Mo₄W₃ (I4/mmm, no. 139) by EAM (force field) → bulk modulus 295 GPa
1T-manganese ditelluride (P3̄m1, no. 164) by rev-vdW-DF2 → bulk modulus 33 GPa; vs experiment: MnTe2 (pyrite, Pa-3): bulk modulus = 32.4 GPa
Al₂MgTe₄ (Ama2, no. 40), in the unit cell of MgGa₂Te₄ by r2SCAN → bulk modulus 31 GPa
Al₄GaInN₂As₄ (C2/m, no. 12) by PET-OMat-S (machine-learned potential) → bulk modulus 92 GPa
Ca₄SbBr₅ (C2/m, no. 12) by SevenNet-l3i5 (machine-learned potential) → bulk modulus 13 GPa
Mo₄RuNb₃ (P4/mmm, no. 123) by PBEsol → bulk modulus 245 GPa
RhCo3Ni2Cu6 (I4/mmm) by PBEsol → bulk modulus 199 GPa
SnSi₅ (C222, no. 21) by MACE-MPA-0 (machine-learned potential) → bulk modulus 79 GPa
Al₅Cu₂Ni₂Rh (P4mm, no. 99) by PBEsol → bulk modulus 162 GPa
ordered In₀.₅Sc₀.₅N (P3m1, no. 156) by SevenNet-0 (machine-learned potential) → bulk modulus 149 GPa
Hg₄Mg₄S₇Se (P3m1, no. 156) by PET-OMat-S+D3(BJ) (machine-learned potential) → bulk modulus 56 GPa
Pt₃Co₃Mo₄ (P3m1, no. 156) by EAM (force field) → bulk modulus 177 GPa